{"compound": "zirconium monosilicide (ZrSi)", "space_group": "Cmcm, #63", "system": "Zr excess of 0.2 at.%", "method": "RPBE + transition-state theory with r2SCAN vibrations", "remark": "the same calculation in r2SCAN missed its lab check on diffusion in compounds; a lower path may exist", "activation energy for net-transport (not tracer) diffusion of Si along the a axis at 300 °C [eV]": 3.76, "lg D of Si parallel to a at 100 °C, mass-transport diffusivity rather than tracer diffusivity, D in cm² s⁻¹": -52.5, "lg D of Si parallel to a at 300 °C, mass-transport diffusivity rather than tracer diffusivity, D in cm² s⁻¹": -34.8, "lg D of Si parallel to a at 400 °C, mass-transport diffusivity rather than tracer diffusivity, D in cm² s⁻¹": -29.9}
{"compound": "Si–H bond cleavage in the silicon cluster model SiH(SiH3)2-H by HF2⁻ in aqueous solution", "system": "2 additional explicit water molecules, 1 M etchant, associative mechanism", "method": "DLPNO-CCSD(T)/CBS//B3LYP-D4 plus ωB97M-V/SMD solvation", "remark": "this method missed its lab check", "maximum Gibbs energy rise from the reactants or any minimum to a later transition state at 25 °C [kJ/mol]": 88.4, "log10 of the reaction rate per bond in 1/s from the Eyring equation at 25 °C with 1 M etchant": -2.7}
{"compound": "the reaction OSiO* → SiO* + O* on Co/Si-terminated CoSi(100)", "method": "optB88-vdW//rev-vdW-DF2", "remark": "the same calculation in rev-vdW-DF2 missed its lab check", "E_a from the adsorbed reactant [eV]": 0.91}
{"compound": "amorphous SiO2 with 4.1 OH per nm²", "system": "reaction [C4H9O3P]H* + Hf(NMe2)4 → [C4H9O3P]Hf(NMe2)3* + HNMe2 (Hf(NMe2)4 = tetrakis(dimethylamido)hafnium) at a full inhibitor layer of butylphosphonic acid (bound by BuPO3H2 + OH* → PC4H10O3* + H2O; 3.4 per nm²), 1.45 nm² cell, gas at 10 Pa", "method": "transition-state theory on HSE06-D3(BJ)//r2SCAN+rVV10", "remark": "not checked against measurements; a chelated product may be lower; one patch of a glass that a learned potential made; the slab has a lower form; with estimated vibrations", "−k_B d ln k_des/d(1/T) of the gaseous product at 250 °C [eV]": 0.41, "log10 of the desorption rate constant of the gaseous product in s⁻¹ at 250 °C": 12.9}
{"compound": "the hcp Ru(0001) / fcc Ir(111) junction", "system": "the lowest in energy of 3 small samples, listed from the bottom up, strained by up to 0.3%, close-packed rows parallel, with about 50% of the atoms exchanged at random between the two interfacial planes", "method": "r2SCAN", "remark": "this method missed its lab check; the mixing is imposed, and needn't be stable", "adhesion energy of Ir on Ru, including the unmixing energy [J m-2]": 5.66}
{"compound": "cubic indium phosphide", "space_group": "F-43m, #216", "system": "phosphorus-site vacancy, N↑ − N↓ equivalent to 1 μB at q = 0 and 0 μB at q = -1", "method": "HSE06", "remark": "one charge is never the lowest (negative U); such values missed their lab check", "emission linewidth at 0 K for hole capture by the -1 charge state [eV]": 0.15}
{"compound": "amorphous In-Ga-Zn oxide (In:Ga:Zn = 3:1:1)", "system": "O atom (bonded to 2 In, 1 Ga and 1 Zn; 2.64 Å from the defect) at an O vacancy holding two H (charge +2; as one H on metal and a hydroxyl; the missing O was bonded to 3 In and 1 Ga; nearest metals Ga at 1.7 Å, In at 2.3 Å, In at 2.6 Å, In at 2.9 Å and In at 3.3 Å)", "method": "LAK on r2SCAN geometries", "remark": "such values missed their lab check; a learned potential made the glass", "¹⁷O quadrupole coupling constant (C_Q) [MHz]": 1.13}
{"compound": "the reaction SiF2CH3* → CH3* + SiF2* on Si-terminated hexagonal MoSi2(10-11)", "method": "harmonic transition-state theory on optB88-vdW//rev-vdW-DF2", "remark": "the same calculation in rev-vdW-DF2 missed its lab check on barriers", "log10 of the forward rate constant in s⁻¹ at 200 °C": 6.0, "log10 of the forward rate constant in s⁻¹ at 300 °C": 7.0, "log10 of the forward rate constant in s⁻¹ at 400 °C": 7.7, "log10(k_rev/s⁻¹) at 300 °C, per site at unit coverages": 4.4}
{"compound": "sodium–iridium neutral-atom pair in isolation", "system": "lowest state found, E(AB) − E(A) − E(B)", "method": "scalar-relativistic CCSD(T)", "remark": "not checked against measurements; lacks spin-orbit coupling, which matters here", "E_int at R = 1.5 Å [eV]": 10.06, "E_int at R = 1.6 Å [eV]": 6.603, "E_int at R = 1.8 Å [eV]": 2.078, "E_int at R = 2 Å [eV]": -0.107, "E_int at R = 2.2 Å [eV]": -1.219}
{"compound": "low-density amorphous InGaZnO4 (4.75 g/cm³)", "system": "O atom (bonded to 3 In; to 4 In without the defect; 3.54 Å from the defect) at interstitial H (charge -1; as a hydroxyl; nearest metals Zn at 2.5 Å, In at 2.7 Å, In at 2.7 Å, Ga at 2.9 Å and Ga at 3.6 Å)", "method": "r2SCAN", "remark": "not checked against measurements; a learned potential made the glass; it may ionize in a larger cell; metals trap two of the electrons, and in HSE06 such forms are almost never as stable as charge +1; without the cell's charged background, about 0.2 eV higher per unit of positive charge; with the core hole its sign may differ", "initial-state O 1s core-level shift (CLS) from the mean O binding energy in the defect-free film [eV]": -0.17, "initial-state ΔBE(O 1s) vs. the same atom without the defect [eV]": -0.36}
{"compound": "bond scission in MoN(CO)* to give MoN* and CO* on a β-Mo2N(001) slab terminated by Mo and N atoms", "method": "harmonic transition-state theory on RPBE//rev-vdW-DF2", "remark": "the saddle is mainly another motion than the bond's breaking", "log10 of the forward rate constant in s⁻¹ at 200 °C": 9.9, "log10 of the forward rate constant in s⁻¹ at 300 °C": 10.5, "log10 of the forward rate constant in s⁻¹ at 400 °C": 11.0, "log10(k_rev/s⁻¹) at 300 °C, per site at unit coverages": 13.1}
{"compound": "single molybdenum adatom on Ta(110) whose surface layer is a quarter Sn", "method": "PBEsol", "remark": "not checked against measurements; the added element's arrangement is assumed", "lowest-barrier direction's hop activation energy [eV]": 1.621, "surface exchange barrier [eV]": 0.924}
{"compound": "amorphous oxide of In and Zn in the atomic ratio 1:3", "system": "O atom (bonded to 3 In and 1 Zn at 2.04 to 2.14 Å), non-defective cell, melt-quench realization 1", "method": "HSE06 on r2SCAN geometries", "remark": "such values missed their lab check; a learned potential made the glass", "¹⁷O quadrupole coupling constant (C_Q) [MHz]": -1.91}
{"compound": "free-standing (001) slab of tetragonal (P42/nmc) HfO2 with 6 cation layers", "system": "lattice allowed to relax in the film plane, areas evaluated as cut, nothing adsorbed, axes of the 3.6 × 3.6 × 5.2 Å cell", "method": "r2SCAN+rVV10", "remark": "not checked against measurements; the film left that phase as it relaxed, and what it became depends on the search; the k-mesh can miss a band edge", "ionisation energy (mean of both faces) [eV]": 8.48, "average electron affinity (EA) of the top and bottom surfaces [eV]": 3.80, "calculated band gap (counting any surface states) [eV]": 4.69}
{"compound": "SiH2SiH2 adsorbed on Co/Si-terminated CoSi2(110)", "method": "rev-vdW-DF2", "Bader charge on the adsorbate (net) [e]": -0.04, "change in work function due to adsorption of one adsorbate per 1.21 nm² [eV]": -0.25, "largest harmonic frequency of the adsorbed species [cm-1]": 2108}
{"compound": "molybdenum phosphide (MoP)", "space_group": "P-6m2, #187", "system": "unsupported 0.84-nm-thick nanosheet with (10-10) faces, made, [0001] transport at 300 K, asymmetrically terminated film of 6 atomic planes, P-terminated top side decorated with ordered N adatoms at an areal density of 9.7 nm⁻², using atomic-sphere projection weights", "method": "r2SCAN", "remark": "the adsorbed layer is unstable against desorbing as molecules", "relative contribution of adsorbed nitrogen to the ballistic conductance [%]": 10.1, "layer-resolved ballistic conductance fraction (layer 1 from the top, P plane) [%]": 11.8, "layer-resolved ballistic conductance fraction (layer 2 from the top, Mo plane) [%]": 25.0, "layer-resolved ballistic conductance fraction (layer 3 from the top, P plane) [%]": 1.3, "layer-resolved ballistic conductance fraction (layer 4 from the top, Mo plane) [%]": 14.1, "layer-resolved ballistic conductance fraction (layer 5 from the top, P plane) [%]": 2.4}